Mg2Sc2AlGaO8 (Pm) by rSCAN (remark: doubtful: it includes the strain energy of another functional's geometry) => energy of mixing from MgScGaO4 and MgScAlO4 in the R3m structure -0.633 meV/atom